DFT results

With DFT (r2SCAN), we obtain for AlMnSn [P4/nmm] a K_0 of 69 GPa. With DFT (r2SCAN), we obtain for Hf3Rh [I-42m] a K_0 of 136 GPa. With r2SCAN+rVV10, we obtain for AsCuGeTe [Pca2_1] a K_0 of 66 GPa. With DFT (r2SCAN), we obtain for AlSr2Zn [Amm2] a K_0 of 29 GPa.